DFT results

DFT (r2SCAN) gives Sc4PbAsTe2 in P2/m a bulk modulus of 70 GPa.

MACE-MPA-0 (machine-learned potential) gives LaY2RhPd2Ge3 in Amm2 a bulk modulus of 87 GPa.

PET-MAD-S 1.6 (machine-learned potential) predicts that La2GaAl2Sb in P-6m2 has a bulk modulus of 67 GPa.

DFT-PBEsol gives WCr2PtC in P4/mmm a bulk modulus of 276 GPa.

SevenNet-0 (machine-learned potential) gives LaCu2BiO2Se2 in Cmm2 a bulk modulus of 72 GPa.

DFT (r2SCAN) gives Rb2AgP in Cmcm a bulk modulus of 22 GPa.

rev-vdW-DF2 predicts that La2PbI2 in R-3m has a bulk modulus of 21 GPa.

PET-OMAD-S (machine-learned potential) predicts that Hf4SnC3 in P6_3/mmc has a bulk modulus of 166 GPa.